Calculated properties

When the reaction Al(Me-amd)* → Al* + Me-amd* on Ru(0001) (Me-amd: N,N'-dimethylacetamidinate) is calculated with harmonic transition-state theory on optB88-vdW//rev-vdW-DF2 (remark: the same calculation in rev-vdW-DF2 missed its lab check on barriers), the base-10 logarithm of the forward reaction rate constant in s⁻¹ at 200 °C is 7.3, the base-10 logarithm of the forward reaction rate constant in s⁻¹ at 300 °C is 8.5, the base-10 logarithm of the forward reaction rate constant in s⁻¹ at 400 °C is 9.4 and the 300 °C reverse rate constant per site at unit coverages, log10(k/s⁻¹) is 9.0.